Q: What does r2SCAN+rVV10 give for a neutral selenium vacancy in MgCdSe₂ (space group No. 115)?
A: The change in total cell magnetization due to one vacancy is 0.00 Bohr magnetons.

Task: estimate the DFT-r2SCAN result for a neutral nitrogen vacancy in V₂GaN (space group No. 194).
Answer: change in total cell magnetization due to one vacancy 0.00 Bohr magnetons

Q: What does r2SCAN+rVV10 give for a neutral antimony vacancy in Ca₅Al₂Sb₆ (space group No. 55)?
A: The change in total cell magnetization due to one vacancy is 1 Bohr magnetons.

Q: What does DFT-r2SCAN give for a neutral oxygen vacancy in Ca₂Ru₃O₈ (space group No. 12)?
A: The change in total cell magnetization due to one vacancy is 4 Bohr magnetons.